{"compound": "amorphous InGaZnO_x (In/Ga/Zn molar ratio 1/1/4)", "system": "Zn atom (bonded to 4 O; to 5 O without the defect; 2.70 Å from the defect) at interstitial H (charge -1; as a hydroxyl; nearest metals Zn at 2.3 Å, Zn at 2.7 Å, Zn at 2.7 Å, Ga at 2.8 Å and In at 2.8 Å)", "method": "r²SCAN", "remark": "not checked against measurements; a learned potential made the glass; metals trap two of the electrons, and in HSE06 such forms are almost never as stable as charge +1; includes a lasting rearrangement of the glass; without the cell's charged background, about 0.2 eV higher per unit of positive charge; with the core hole its sign may differ", "initial-state Zn 1s binding energy relative to the average for zinc in the defect-free film [eV]": 0.42, "initial-state Zn 1s core-level binding energy shift relative to the same atom in the defect-free structure [eV]": 0.65}
{"compound": "amorphous Ga-Zn mixed oxide with a molar Ga-to-Zn ratio of 1:5", "system": "Zn atom (bonded to 4 O; 2.90 Å from the defect) at interstitial H (charge +1; as a hydroxyl; nearest metals Zn at 2.5 Å, Zn at 2.5 Å, Ga at 2.7 Å, Zn at 2.9 Å and Zn at 3.3 Å)", "method": "r²SCAN", "remark": "not checked against measurements; a learned potential made the glass; without the cell's charged background, about 0.2 eV higher per unit of positive charge; with the core hole its sign may differ", "initial-state Zn 1s binding energy relative to the average for zinc in the defect-free film [eV]": 0.46, "initial-state Zn 1s core-level binding energy shift relative to the same atom in the defect-free structure [eV]": 0.12}
{"compound": "amorphous Ga-Zn oxide (Ga:Zn = 1:2)", "system": "Zn atom (with a share of the trapped electrons; neighbours O at 1.90, 1.97 and 2.20 Å; nearest metal Zn at 2.37 Å; 2.38 Å from the defect) at interstitial H (charge -1; as a hydroxyl; nearest metals Zn at 2.4 Å, Zn at 2.4 Å, Ga at 2.5 Å, Zn at 2.9 Å and Zn at 3.1 Å)", "method": "r²SCAN", "remark": "not checked against measurements; a learned potential made the glass; metals trap two of the electrons, and in HSE06 such forms are almost never as stable as charge +1; includes a lasting rearrangement of the glass; without the cell's charged background, about 0.2 eV higher per unit of positive charge; with the core hole its sign may differ", "initial-state Zn 1s binding energy relative to the average for zinc in the defect-free film [eV]": 0.60, "initial-state Zn 1s core-level binding energy shift relative to the same atom in the defect-free structure [eV]": 0.13}
{"compound": "amorphous In-Zn oxide (In:Zn = 2:1)", "system": "Zn atom (bonded to 3 O; to 4 O without the defect; 2.74 Å from the defect) at interstitial H (charge -1; as a hydroxyl; nearest metals Zn at 2.4 Å, Zn at 2.7 Å, Zn at 2.7 Å, In at 2.8 Å and In at 2.9 Å)", "method": "r²SCAN", "remark": "not checked against measurements; a learned potential made the glass; it may ionize in a larger cell; metals trap two of the electrons, and in HSE06 such forms are almost never as stable as charge +1; includes a lasting rearrangement of the glass; without the cell's charged background, about 0.2 eV higher per unit of positive charge; with the core hole its sign may differ", "initial-state Zn 1s binding energy relative to the average for zinc in the defect-free film [eV]": 0.99, "initial-state Zn 1s core-level binding energy shift relative to the same atom in the defect-free structure [eV]": 1.02}
{"compound": "amorphous InGaZnO_x (In/Ga/Zn molar ratio 3/1/1)", "system": "Zn atom (bonded to 4 O; 3.15 Å from the defect) at an O vacancy (charge +2; the missing O was bonded to 2 In, 1 Ga and 1 Zn; nearest metals Zn at 2.3 Å, In at 2.5 Å, In at 2.7 Å, Ga at 2.9 Å and In at 3.1 Å)", "method": "r²SCAN", "remark": "not checked against measurements; a learned potential made the glass; without the cell's charged background, about 0.2 eV higher per unit of positive charge; with the core hole its sign may differ", "initial-state Zn 1s binding energy relative to the average for zinc in the defect-free film [eV]": -0.32, "initial-state Zn 1s core-level binding energy shift relative to the same atom in the defect-free structure [eV]": 0.18}
{"compound": "amorphous InGaZnO_x (In/Ga/Zn molar ratio 2/1/2)", "system": "Zn atom (neighbours O at 1.92, 1.97 and 2.14 Å; H at 1.61 Å; nearest metal Ga at 2.97 Å; 1.61 Å from the defect) at an O vacancy holding one H (charge -1; as H on metal; the missing O was bonded to 1 In, 1 Ga and 1 Zn; nearest metals Ga at 1.5 Å, Zn at 1.9 Å, In at 2.0 Å, Zn at 3.4 Å and Zn at 3.7 Å)", "method": "r²SCAN", "remark": "not checked against measurements; a learned potential made the glass; it may ionize in a larger cell; metals trap two of the electrons, and in HSE06 such forms are almost never as stable as charge +1; without the cell's charged background, about 0.2 eV higher per unit of positive charge; with the core hole its sign may differ", "initial-state Zn 1s binding energy relative to the average for zinc in the defect-free film [eV]": 0.66, "initial-state Zn 1s core-level binding energy shift relative to the same atom in the defect-free structure [eV]": 0.70}
{"compound": "amorphous InGaZnO_x (In/Ga/Zn molar ratio 2/3/1)", "system": "Zn atom (bonded to 4 O; to 5 O without the defect; 3.85 Å from the defect) at an O vacancy (charge +2; the missing O was bonded to 1 In and 2 Ga; nearest metals Ga at 2.2 Å, In at 2.2 Å, Ga at 2.8 Å, Zn at 3.0 Å and In at 3.1 Å)", "method": "r²SCAN", "remark": "not checked against measurements; a learned potential made the glass; without the cell's charged background, about 0.2 eV higher per unit of positive charge; with the core hole its sign may differ", "initial-state Zn 1s binding energy relative to the average for zinc in the defect-free film [eV]": 0.07, "initial-state Zn 1s core-level binding energy shift relative to the same atom in the defect-free structure [eV]": 0.32}
{"compound": "amorphous In-Ga-Zn oxide (In:Ga:Zn = 2:1:3)", "system": "Zn atom (bonded to 4 O; 3.61 Å from the defect) at interstitial H (charge -1; as H on metal; nearest metals Ga at 1.6 Å, Zn at 1.9 Å, Zn at 3.1 Å, In at 3.2 Å and In at 3.3 Å)", "method": "r²SCAN", "remark": "not checked against measurements; a learned potential made the glass; usually not the lowest form at this charge; includes a lasting rearrangement of the glass; without the cell's charged background, about 0.2 eV higher per unit of positive charge; with the core hole its sign may differ", "initial-state Zn 1s binding energy relative to the average for zinc in the defect-free film [eV]": -0.15, "initial-state Zn 1s core-level binding energy shift relative to the same atom in the defect-free structure [eV]": 0.02}
{"compound": "amorphous InGaZnO_x (In/Ga/Zn molar ratio 1/4/1)", "system": "Zn atom (bonded to 5 O; 2.80 Å from the defect) at interstitial H (charge -1; as H on metal; nearest metals Ga at 1.6 Å, Ga at 1.8 Å, Zn at 2.8 Å, Ga at 3.1 Å and In at 3.2 Å)", "method": "r²SCAN", "remark": "not checked against measurements; a learned potential made the glass; usually not the lowest form at this charge; without the cell's charged background, about 0.2 eV higher per unit of positive charge; with the core hole its sign may differ", "initial-state Zn 1s binding energy relative to the average for zinc in the defect-free film [eV]": -0.50, "initial-state Zn 1s core-level binding energy shift relative to the same atom in the defect-free structure [eV]": -0.29}
{"compound": "amorphous In-Ga-Zn oxide (In:Ga:Zn = 1:1:2)", "system": "Zn atom (bonded to 5 O; 3.50 Å from the defect) at an O vacancy (charge +2; the missing O was bonded to 2 In and 2 Zn; nearest metals Zn at 1.8 Å, In at 2.3 Å, In at 2.3 Å, Zn at 2.8 Å and Ga at 3.3 Å)", "method": "r²SCAN", "remark": "not checked against measurements; a learned potential made the glass; without the cell's charged background, about 0.2 eV higher per unit of positive charge; with the core hole its sign may differ", "initial-state Zn 1s binding energy relative to the average for zinc in the defect-free film [eV]": 0.14, "initial-state Zn 1s core-level binding energy shift relative to the same atom in the defect-free structure [eV]": 0.40}
{"compound": "amorphous In-Ga-Zn oxide (In:Ga:Zn = 1:3:6)", "system": "Zn atom (bonded to 4 O; 3.34 Å from the defect) at an O vacancy with one H 3.6 Å away (charge -1; as H on metal; the missing O was bonded to 4 Zn; the metals nearest to the vacant site are Zn at 1.6 Å, In at 1.6 Å, Zn at 1.9 Å, Zn at 3.3 Å and Zn at 3.5 Å)", "method": "r²SCAN", "remark": "not checked against measurements; a learned potential made the glass; metals trap two of the electrons, and in HSE06 such forms are almost never as stable as charge +1; without the cell's charged background, about 0.2 eV higher per unit of positive charge; with the core hole its sign may differ", "initial-state Zn 1s binding energy relative to the average for zinc in the defect-free film [eV]": -0.35, "initial-state Zn 1s core-level binding energy shift relative to the same atom in the defect-free structure [eV]": -0.05}
{"compound": "amorphous InGaZnO_x (In/Ga/Zn molar ratio 5/1/6)", "system": "Zn atom (bonded to 4 O; 3.71 Å from the defect) at an O vacancy (charge +2; the missing O was bonded to 1 In and 3 Zn; nearest metals Zn at 2.2 Å, In at 2.3 Å, Zn at 2.3 Å, Zn at 2.9 Å and Zn at 3.7 Å)", "method": "r²SCAN", "remark": "not checked against measurements; a learned potential made the glass; includes a lasting rearrangement of the glass; without the cell's charged background, about 0.2 eV higher per unit of positive charge; with the core hole its sign may differ", "initial-state Zn 1s binding energy relative to the average for zinc in the defect-free film [eV]": 0.07, "initial-state Zn 1s core-level binding energy shift relative to the same atom in the defect-free structure [eV]": 0.12}
{"compound": "amorphous In-Zn mixed oxide with a molar In-to-Zn ratio of 1:5", "system": "Zn atom (bonded to 5 O; to 4 O without the defect; 3.80 Å from the defect) at interstitial H (charge -1; as H on metal; nearest metals Zn at 1.6 Å, Zn at 1.7 Å, Zn at 2.4 Å, Zn at 2.5 Å and In at 3.1 Å)", "method": "r²SCAN", "remark": "not checked against measurements; a learned potential made the glass; usually not the lowest form at this charge; without the cell's charged background, about 0.2 eV higher per unit of positive charge; with the core hole its sign may differ", "initial-state Zn 1s binding energy relative to the average for zinc in the defect-free film [eV]": -0.36, "initial-state Zn 1s core-level binding energy shift relative to the same atom in the defect-free structure [eV]": -0.24}
{"compound": "amorphous InGaZnO_x (In/Ga/Zn molar ratio 3/2/1)", "system": "Zn atom (bonded to 3 O; to 4 O without the defect; 2.47 Å from the defect) at an O vacancy (charge 0; the missing O was bonded to 1 Ga and 3 Zn; nearest metals Zn at 1.6 Å, Ga at 1.7 Å, Zn at 2.3 Å, Zn at 2.5 Å and In at 3.2 Å)", "method": "r²SCAN", "remark": "not checked against measurements; a learned potential made the glass; with the core hole its sign may differ", "initial-state Zn 1s binding energy relative to the average for zinc in the defect-free film [eV]": 0.48, "initial-state Zn 1s core-level binding energy shift relative to the same atom in the defect-free structure [eV]": 0.81}
{"compound": "amorphous In-Zn mixed oxide with a molar In-to-Zn ratio of 5:1", "system": "Zn atom (bonded to 4 O; 3.04 Å from the defect) at an O vacancy (charge 0; the missing O was bonded to 3 In; nearest metals In at 1.8 Å, In at 1.9 Å, In at 2.4 Å, Zn at 3.0 Å and In at 3.8 Å)", "method": "r²SCAN", "remark": "not checked against measurements; a learned potential made the glass; with the core hole its sign may differ", "initial-state Zn 1s binding energy relative to the average for zinc in the defect-free film [eV]": 0.16, "initial-state Zn 1s core-level binding energy shift relative to the same atom in the defect-free structure [eV]": 0.06}
{"compound": "amorphous In-Zn mixed oxide with a molar In-to-Zn ratio of 1:2", "system": "Zn atom (bonded to 4 O; 3.34 Å from the defect) at an O vacancy (charge +2; the missing O was bonded to 2 In and 2 Zn; nearest metals Zn at 2.2 Å, In at 2.5 Å, Zn at 2.6 Å, In at 2.6 Å and Zn at 3.3 Å)", "method": "r²SCAN", "remark": "not checked against measurements; a learned potential made the glass; without the cell's charged background, about 0.2 eV higher per unit of positive charge; with the core hole its sign may differ", "initial-state Zn 1s binding energy relative to the average for zinc in the defect-free film [eV]": 0.08, "initial-state Zn 1s core-level binding energy shift relative to the same atom in the defect-free structure [eV]": -0.03}
{"compound": "amorphous InGaZnO_x (In/Ga/Zn molar ratio 1/2/1)", "system": "Zn atom (bonded to 4 O; 3.38 Å from the defect) at an O vacancy holding two H (charge 0; as two H on metals; the missing O was bonded to 1 In, 1 Ga and 1 Zn; nearest metals Zn at 1.8 Å, Ga at 2.1 Å, In at 2.6 Å, Ga at 3.1 Å and Ga at 3.2 Å)", "method": "r²SCAN", "remark": "not checked against measurements; a learned potential made the glass; with the core hole its sign may differ", "initial-state Zn 1s binding energy relative to the average for zinc in the defect-free film [eV]": 0.46, "initial-state Zn 1s core-level binding energy shift relative to the same atom in the defect-free structure [eV]": 0.14}
{"compound": "melt-quenched amorphous InGaZnO4 (quench rate 3 K/ps)", "system": "Zn atom (bonded to 4 O; 3.70 Å from the defect) at an O vacancy holding one H (charge -1; as H on metal; the missing O was bonded to 2 Ga and 2 Zn; nearest metals Ga at 1.6 Å, Zn at 1.7 Å, Zn at 2.0 Å, Ga at 2.5 Å and Zn at 3.4 Å)", "method": "r²SCAN", "remark": "not checked against measurements; a learned potential made the glass; it may ionize in a larger cell; metals trap two of the electrons, and in HSE06 such forms are almost never as stable as charge +1; without the cell's charged background, about 0.2 eV higher per unit of positive charge; with the core hole its sign may differ", "initial-state Zn 1s binding energy relative to the average for zinc in the defect-free film [eV]": 0.26, "initial-state Zn 1s core-level binding energy shift relative to the same atom in the defect-free structure [eV]": 0.01}
{"compound": "amorphous Ga-Zn mixed oxide with a molar Ga-to-Zn ratio of 2:1", "system": "Zn atom (bonded to 4 O; 3.49 Å from the defect) at an O vacancy holding two H (charge 0; as two H on metals; the missing O was bonded to 3 Ga; nearest metals Ga at 1.8 Å, Ga at 2.1 Å, Ga at 2.2 Å, Zn at 3.4 Å and Ga at 3.5 Å)", "method": "r²SCAN", "remark": "not checked against measurements; a learned potential made the glass; with the core hole its sign may differ", "initial-state Zn 1s binding energy relative to the average for zinc in the defect-free film [eV]": -0.22, "initial-state Zn 1s core-level binding energy shift relative to the same atom in the defect-free structure [eV]": -0.01}
{"compound": "amorphous In-Ga-Zn oxide (In:Ga:Zn = 2:1:1)", "system": "Zn atom (bonded to 3 O and 1 H; to 4 O without the defect; 1.99 Å from the defect) at an O vacancy holding two H (charge +2; as one H on metal and a hydroxyl; the missing O was bonded to 1 In, 2 Ga and 1 Zn; nearest metals Ga at 1.7 Å, Zn at 2.0 Å, In at 2.2 Å, Ga at 2.9 Å and In at 3.8 Å)", "method": "r²SCAN", "remark": "not checked against measurements; a learned potential made the glass; without the cell's charged background, about 0.2 eV higher per unit of positive charge; with the core hole its sign may differ", "initial-state Zn 1s binding energy relative to the average for zinc in the defect-free film [eV]": 0.94, "initial-state Zn 1s core-level binding energy shift relative to the same atom in the defect-free structure [eV]": 0.61}
{"compound": "amorphous InGaZnO_x (In/Ga/Zn molar ratio 1/3/2)", "system": "Zn atom (bonded to 4 O; 3.86 Å from the defect) at an O vacancy holding one H (charge +1; as H on metal; the missing O was bonded to 2 Ga and 2 Zn; nearest metals Zn at 1.7 Å, Ga at 1.9 Å, Ga at 2.3 Å, Zn at 2.4 Å and Ga at 3.4 Å)", "method": "r²SCAN", "remark": "not checked against measurements; a learned potential made the glass; without the cell's charged background, about 0.2 eV higher per unit of positive charge; with the core hole its sign may differ", "initial-state Zn 1s binding energy relative to the average for zinc in the defect-free film [eV]": 0.11, "initial-state Zn 1s core-level binding energy shift relative to the same atom in the defect-free structure [eV]": 0.29}
{"compound": "amorphous Ga-Zn mixed oxide with a molar Ga-to-Zn ratio of 1:1", "system": "Zn atom (bonded to 4 O; 3.04 Å from the defect) at an O vacancy holding one H (charge -1; as H on metal; the missing O was bonded to 2 Ga and 1 Zn; nearest metals Ga at 1.7 Å, Ga at 2.0 Å, Zn at 2.2 Å, Ga at 3.6 Å and Ga at 3.6 Å)", "method": "r²SCAN", "remark": "not checked against measurements; a learned potential made the glass; metals trap two of the electrons; without the cell's charged background, about 0.2 eV higher per unit of positive charge; with the core hole its sign may differ", "initial-state Zn 1s binding energy relative to the average for zinc in the defect-free film [eV]": -0.35, "initial-state Zn 1s core-level binding energy shift relative to the same atom in the defect-free structure [eV]": -0.09}
{"compound": "amorphous Ga-Zn mixed oxide with a molar Ga-to-Zn ratio of 5:1", "system": "Zn atom (bonded to 4 O; 3.93 Å from the defect) at an O vacancy with one H 2.4 Å away (charge -1; as H on metal; the missing O was bonded to 2 Ga and 1 Zn; the metals nearest to the vacant site are Ga at 1.5 Å, Zn at 1.7 Å, Ga at 2.1 Å, Ga at 2.6 Å and Ga at 2.9 Å)", "method": "r²SCAN", "remark": "not checked against measurements; a learned potential made the glass; metals trap two of the electrons; without the cell's charged background, about 0.2 eV higher per unit of positive charge; with the core hole its sign may differ", "initial-state Zn 1s binding energy relative to the average for zinc in the defect-free film [eV]": 0.46, "initial-state Zn 1s core-level binding energy shift relative to the same atom in the defect-free structure [eV]": 0.11}
{"compound": "amorphous In-Zn mixed oxide with a molar In-to-Zn ratio of 1:3", "system": "Zn atom (bonded to 4 O; 3.95 Å from the defect) at interstitial H (charge +1; as a hydroxyl; nearest metals Zn at 2.3 Å, Zn at 2.4 Å, In at 2.6 Å, In at 2.8 Å and In at 2.9 Å)", "method": "r²SCAN", "remark": "not checked against measurements; a learned potential made the glass; without the cell's charged background, about 0.2 eV higher per unit of positive charge; with the core hole its sign may differ", "initial-state Zn 1s binding energy relative to the average for zinc in the defect-free film [eV]": -0.15, "initial-state Zn 1s core-level binding energy shift relative to the same atom in the defect-free structure [eV]": -0.03}